Relaxed structures from a DFT study of an ordered monolayer of the aminosilane C11H19NSi (O-H* + R-SiMe2(NMe2) → O-SiMe2R* + HNMe2, R = benzyl) on 4H-SiC(0001), with one OH on each top Si atom

They can include metastable forms, forms that only their symmetry keeps from distorting, and reference structures, such as a clean host or a free molecule. Many lattices were held, and may come from another functional. Learned potentials proposed many of the starting structures, and made any amorphous part.

A slab (33 C, 24 H, 6 O and 25 Si atoms), relaxed in rev-vdW-DF2 with the first 18 atoms held:
88
Lattice="-5.3259 6.1498 0 -5.3259 -3.0749 0 0 0 42" pbc="T T F"
H -2.663 -1.537 1
H -5.326 0 1
H 0 0 1
H -7.989 1.538 1
H -2.663 1.538 1
H -5.326 3.075 1
C -2.663 -1.538 2.098
C -5.326 0 2.098
C 0 0 2.098
C -7.989 1.537 2.098
C -2.663 1.537 2.098
C -5.326 3.075 2.098
Si -4.438 -1.538 2.729
Si -7.101 0 2.729
Si -1.775 0 2.729
Si -4.438 1.537 2.729
Si -7.101 3.075 2.729
Si -4.438 4.612 2.729
C -4.438 -1.538 4.627
C -7.101 -0.001 4.623
C -1.777 0.001 4.625
C -4.44 1.541 4.623
C -7.1 3.073 4.628
C -4.437 4.613 4.625
Si -5.326 0.003 5.254
Si -7.988 1.534 5.262
Si -2.667 1.539 5.258
Si -5.324 3.079 5.264
Si -7.986 4.611 5.26
Si -5.328 6.148 5.259
C -5.327 0.007 7.141
C -2.67 1.536 7.149
C -7.986 1.529 7.155
C -5.322 3.083 7.159
C -7.983 4.607 7.152
C -5.329 6.147 7.151
Si -6.216 -1.531 7.767
Si -3.553 -0.009 7.78
Si -6.208 1.55 7.794
Si -8.876 3.069 7.779
Si -3.553 3.07 7.812
Si -6.212 4.61 7.815
C -6.213 -1.522 9.648
C -3.554 -0.021 9.677
C -6.203 1.565 9.689
C -8.873 3.06 9.666
C -3.547 3.058 9.735
C -6.208 4.616 9.742
Si -5.313 -3.046 10.276
Si -5.329 0.016 10.27
Si -7.98 1.531 10.292
Si -2.643 1.5 10.282
Si -7.994 4.591 10.312
Si -5.315 3.083 10.413
O -5.192 -2.87 11.926
O -5.285 0.08 11.94
O -2.46 1.323 11.935
O -7.943 1.48 11.959
O -8.043 4.489 11.983
O -5.324 3.072 12.06
H -3.639 -1.885 12.277
H -6.109 0.481 12.305
H -0.699 0.564 12.317
H -3.191 0.835 12.373
H -7.78 2.359 12.366
H -2.861 2.651 13.589
Si -5.244 3.234 13.737
H -4.551 0.102 14.05
H -10.021 2.576 14.131
H -6.471 5.4 14.082
H -6.632 1.168 14.314
H -7.595 2.673 14.408
C -3.562 2.69 14.438
C -5.509 4.965 14.395
C -6.596 2.235 14.567
C -3.959 0.211 14.961
H -3.241 3.559 15.036
C -3.409 1.459 15.297
H -4.238 -1.859 15.5
H -5.536 4.865 15.496
H -6.39 2.299 15.651
C -3.774 -0.908 15.777
C -2.651 1.534 16.48
H -2.199 2.491 16.761
C -3.018 -0.813 16.946
C -2.451 0.416 17.29
H -8.197 4.46 17.582
H -1.849 0.508 18.198
